crystal, space group, case, method, result
MgRuNiGa(1 1 0) surface, No. 216, 6.3 Å thick film, BEEF-vdW, vacuum work function 4.5 eV
Na₃InP₂O₈, No. 12, "neutral oxygen vacancy defect (VO) (site 1 of 3), 42-atom simulation cell, with respect to the elemental phases", DFT (PBEsol), energy of formation 4.5 eV